- 2×1-reconstructed (100) face of silicon with one hydrogen atom chemisorbed on every dimer atom, band of the bend of SiH bonded to three Si (6 modes per cell) at the reacting site before the step Si-H* + Si(nPr)Cl3 → Si-Si(nPr)Cl2* + HCl, 1.2 nm² cell: DFT (PBEsol) (remark: not checked against measurements; rough, from few k-points) infrared intensity (per cell, summed over both in-plane directions) 1700 km/mol